First-principles data

We ran r²SCAN+rVV10 on a surface Si atom (bonded to 4 Ni and Si, and to F of the adsorbate; 0.1 Å above the adsorbate-free surface's top heavy atom) beside reacted hexafluorobutadiene (split into C4F5 (on Ni and Si) and F (on Si)) on pristine NiSi(010) in the Pnma setting with b as the smallest lattice parameter (adsorption density 0.89 nm⁻²) (remark: the thin slab distorts; the surface is metastable, as it has a lower form; other products may be lower) and found that its shortest bond length Si-Ni is 2.22 Å, its longest bond length Si-Ni is 2.45 Å, its bond length Si-Si is 2.57 Å and its bond length Si-F (to the adsorbate) is 1.61 Å.

When an N atom (bonded to H and 2 C, and to Si of the surface) of intact adsorbed HNMe2 on dehydrated amorphous SiO2 surface exposing strained silicon atoms and bearing 1.4 free OH groups per square nanometer (adsorption density 0.69 nm⁻²) is calculated with r²SCAN ΔSCF on r²SCAN+rVV10 geometries (remark: not checked against measurements; one small patch, and a learned potential made the glass; the surface is metastable, as it has a lower form), the core-level N 1s binding-energy shift (relative to N bonded to H and 2 C in gaseous HNMe2) is 2.60 eV, the initial-state part of the N 1s shift (relative to N bonded to H and 2 C in gaseous HNMe2) is 3.74 eV and the final-state (screening) part of the N 1s shift (relative to N bonded to H and 2 C in gaseous HNMe2) is -1.14 eV.